| compound | system | theory | remark | result |
|---|---|---|---|---|
| fcc Rh Σ5(001) twist GB with O solute | 1.38 solute atoms per nm² | RPBE | the same calculation in r2SCAN missed its lab check | solute segregation energy from its most stable site in bulk Rh to the most favourable segregation site (negative for exothermic segregation) -1.27 eV |
| interphase-boundary diffusion of B along coincidence-matched Rh(111)/N-terminated WC-prototype TaN(0001) | matched at 16:13 surface cells, rotated by 13.9°, TaN strained by 1.5% and 1.5% | r2SCAN | this method missed its lab check; an idealized interface | energy change on segregation from the lowest-energy site in bulk Rh (negative if energetically favourable) -0.24 eV |
| diffusion of Cu along the Rh(111)–α-Al₂O₃(0001) coincidence boundary, Al₂O₃ being Al-terminated | matched at 3:1 surface cells, rotated by 30°, Al2O3 strained by -2.2% and -2.2% | RPBE | the same calculation in r2SCAN missed its lab check; an idealized interface; the cell's two interfaces act on each other across the thin layer | energy change on segregation from the lowest-energy site in bulk Rh (negative if energetically favourable) -0.28 eV |
| diffusion of Al along the coincidence interface between Rh(111) and N-terminated TiN(111) | matched at 16:13 surface cells, rotated by 13.9°, TiN strained by -0.4% and -0.4% | PBEsol | the same calculation in r2SCAN missed its lab check; an idealized interface | energy change on segregation from the lowest-energy site in bulk Rh (negative if energetically favourable) -0.20 eV |
| interphase-boundary diffusion of Si along coincidence-matched Rh(111)/β-Si₃N₄(0001) | matched at 25:3 surface cells, rotated by 30°, Si3N4 strained by 2% and 2% | RPBE | the same calculation in r2SCAN missed its lab check; an idealized interface | energy change on segregation from the lowest-energy site in bulk Rh (negative if energetically favourable) -0.83 eV |